First-principles data

At the DFT-LDA level, Ga2B4N5As (No. 156) shows a calculated energy gap of 0.00 eV.
According to PBEsol+D3(BJ), Ga2AlPAs2 (I-4m2) has a calculated energy gap of 1.35 eV.